DFT results

formula; case; functional; remark; result
Si vacancy with 2 N in place of 2 C beside it near the interface of SiO2 on the polar faces of 4H-SiC; in the 4H-SiC, 3.2 Å away from interface 1 with SiO2, Si face (0001); HSE06; one site in one model; "total spin moment in charge state -1 1 Bohr magnetons; largest local magnetic moment by Hirshfeld analysis, on C, charge state -1 0.57 Bohr magnetons"
defect complex V_O + 2 H near the heterointerface of a monoclinic HfO2(001) film on amorphous SiO2; m-HfO2 side of interface 1, defect-interface separation 0.2 Å; HSE06; one site in one model; total spin moment in charge state 0 0.00 Bohr magnetons